compound; case; theory; remark; d(La–O) between the attacked and leaving atoms [Å]; internuclear distance r between the target lanthanum and the molecule's hydrogen atom that attacks it [Å]; distance between the attacking H of the molecule and the transferred H [Å]; r(leaving O···transferred H) [Å]
amorphous La2Si2O7; reaction La-O + H2 → La-H + H-O of one molecule with one La-O bond, at one 2.53 Å bond picked as typical, with the attacked La bonded to 8 O, and the leaving O to 4 La at angles of 93°, 103° and 111° to the bond, with the molecule beside it, before it reacts; r²SCAN+rVV10; "a learned potential made the glass; other bonds change too"; 2.48; 2.51; 0.75; 3.81